We ran rev-vdW-DF2 on a (100)-oriented In2AlN2As surface (Imm2) (9.2-Å-thick slab) and found that its ionisation energy is 5.30 eV.